According to DFT (PBEsol), a CrB-type YbSi(001) slab (d_slab = 15.3 Å) has an electronic DOS in a window of about ±0.2 eV centered on the Fermi energy of 0.265 states/eV per atom. At the DFT (PBEsol) level, a slab cut parallel to the (001) plane of Hf3C2N (roughly 14 Å in thickness, outermost C sites occupied by Si) shows an electronic DOS in a window of about ±0.2 eV centered on the Fermi energy of 0.541 states/eV per atom.